DFT results

Formula, Space group, Case, Method, Remark, Result
tetragonal TiAlN2 (titanium aluminum nitride), I4_1/amd, "Cl interstitial (Cl_i), other low-lying configuration, Cl substitutes for a kicked-out N, surrounded by 3 Al, 3 Ti, 5 N, distorted N sublattice, 0.24 Å off nearest ideal N site", DFT-r2SCAN, "rough, from a coarse k-mesh", relaxation volume 21.9 Å3
protonolysis reaction SiF2(NH2)2(g) + NH3(g) → SiF(NH2)3(g) + HF(g), -, -, transition-state theory with Eckart tunneling on PBE0-D3(BJ)//ωB97X-D3(BJ), the same calculation in ωB97M-V missed its lab check on rates, log10(k∞/cm³ molecule⁻¹ s⁻¹) at 100 °C -24.8; log10(k∞/cm³ molecule⁻¹ s⁻¹) at 200 °C -22.5; log10(k∞/cm³ molecule⁻¹ s⁻¹) at 300 °C -21.0; log10(k∞/cm³ molecule⁻¹ s⁻¹) at 400 °C -20.0
Al3Sc, Pm-3m, "randomly placed W atoms on Al sites, 12.0 per 100 lattice sites, or 16% of the Al sites", DFT-PBEsol, -, d_min(W–W) 2.47 Å; minimum interatomic distance r_min for W-Sc pairs 2.76 Å; minimum interatomic distance r_min for W-Al pairs 2.71 Å; d_min(Sc–Sc) 3.93 Å; minimum interatomic distance r_min for Sc-Al pairs 2.76 Å; d_min(Al–Al) 2.72 Å
"bare Si(111), with adatoms and rest atoms (2×2)", -, "surface Si atom (bonded to 3 Si, and to Cl of the adsorbate; 0.2 Å above the adsorbate-free surface's top heavy atom) beside reacted HCl (split into Cl (on Si) and H (on Si)), coverage 0.65 per nm²", r2SCAN+rVV10, the real surface's full reconstruction is left out; other products may be lower, Si-Si bond distance 2.46 Å; Si–Cl bond length to the adsorbate 2.07 Å
pristine GaN(11-20), -, "reaction AsH3(g) → AsH2* + H* (dissociative adsorption; AsH2 goes to the Ga atom and H to the N atom) at two bonded surface atoms (bare Ga and bare N), cell area 1.14 nm²", RPBE//r2SCAN+rVV10, r2SCAN+rVV10 missed its lab check on barriers; a higher saddle may lie on the way, transition-state energy above the adsorbed reactants 1.02 eV; ΔETS (vs. separated reactants) 0.85 eV; reverse barrier 1.92 eV
cubic BaZrO3 (barium zirconium oxide), Pm-3m, "cubic perovskite, uniaxial tension along [100], lateral stresses relaxed", DFT-r2SCAN, past the first instability in r2SCAN, true stress at 20% elongation 21.8 GPa; true stress at 22.5% elongation 21.9 GPa; true stress at 25% elongation 21.8 GPa; true stress at 27.5% elongation 21.4 GPa
quartz (SiO2), P3_221, "Ag at the Si position (AgSi), total magnetic moment 1 μB for q = 0 and 0 μB for q = -1", DFT-r2SCAN, "a lower electronic state was found; such barriers missed their lab check, and real ones can be far lower", hole capture barrier from Marcus theory (initial charge state -1) 0.19 eV
hydroxylated (-111) face of monoclinic-phase HfO2 with singly coordinated OH at 2.3 nm⁻² and bridging OH at 2.3 nm⁻², -, "band of the Hf-O stretch of O bonded to three Hf and Mo (mixed with the Hf-O stretch of O bonded to Hf and Mo; Mo-O stretch of O bonded to three Hf and Mo; one mode per cell) at the reacting site before the step O-H* + O-MoO2Cl* → (O)2MoO2* + HCl (earlier: MoO2Cl2 binds at O-H and loses Cl as HCl), 1.3 nm² surface cell", DFT-PBEsol, "not checked against measurements; other bonds also changed, which the equation doesn't show; less sure, as it couples to atoms that were held", infrared intensity per cell for polarization perpendicular to the surface 0.4 km/mol
amorphous In-Zn oxide (In:Zn = 1:3), -, "Zn atom (bonded to 4 O; to 5 O without the defect; 3.93 Å from the defect) at an O vacancy with one H 4.1 Å away (charge -1; as H on metal; the missing O was bonded to 1 In and 3 Zn; the metals nearest to the vacant site are In at 1.4 Å, Zn at 1.8 Å, Zn at 2.1 Å, Zn at 2.7 Å and Zn at 3.3 Å)", DFT-r2SCAN, "such values missed their lab check; a learned potential made the glass; it may ionize in a larger cell; metals trap two of the electrons, and in HSE06 such forms are almost never as stable as charge +1; the sign means little, as η is near 1", C_Q (e²qQ/h) of ⁶⁷Zn -16.9 MHz; quadrupolar asymmetry 0.91
the reaction Al(CH3CH(CH2)CH3)2* + Ni(tmeda)Cl2* → Al(CH3CH(CH2)CH3)2Cl* + Ni(tmeda)Cl* on Al/Ni-terminated NiAl(110), -, tmeda: tetramethylethylenediamine, harmonic transition-state theory on RPBE//rev-vdW-DF2, "the path may rise further; only an estimate, as no saddle converged; further bonds break past the saddle", "log10 of the site-normalized forward rate constant in s⁻¹ at unit coverages, 200 °C 4.6; log10 of the site-normalized forward rate constant in s⁻¹ at unit coverages, 300 °C 5.9; log10 of the site-normalized forward rate constant in s⁻¹ at unit coverages, 400 °C 6.8; 300 °C reverse rate constant per site at unit coverages, log10(k/s⁻¹) 0.6"
outward B diffusion at the (100) facet of ferromagnetic Ni, -, "1.8 B atoms/nm², from the lowest-energy site at a depth of 2.15–4.3 Å to the lowest-energy site within 2.15 Å below the surface", r2SCAN+rVV10 on rescaled rev-vdW-DF2 geometries, "not checked against measurements; a whole plane shifted sideways, so it may depend on the slab's size; the saddle leads to a state with a displaced host atom", overall activation energy (no ZPE) 0.86 eV
In2O3 with an amorphous structure, -, "reaction In-O + NH3 → In-NH2 + H-O of one molecule with one In-O bond, one 2.15 Å In–O bond selected for low product energy, attacked In with 6 O neighbours, leaving O with 4 In neighbours at 95°, 103° and 124° to the bond", PBE0-D3(BJ) on r2SCAN+rVV10 geometries, a learned potential made the glass, calculated Γ-point band gap of the cell before the molecule is introduced 2.91 eV; calculated zone-center band gap of the supercell with the intact molecule next to the reaction site 2.72 eV; calculated supercell band gap at Γ in the product state 2.96 eV